DFT results

Within GFN1-xTB (tight binding), tetragonal GeSn3 (#122) is found to have a cell volume per atom of 31 Å^3/atom.